Experimentally, EuTe (phase not stated) has a zone-centre LO phonon of 145 cm⁻¹ (1.8 K, resonant Raman scattering). At the BEEF-vdW level, rock salt EuTe (remark: the same as its TO mode, since it is a metal in this method) shows a LO phonon at Γ of 97.9 cm⁻¹.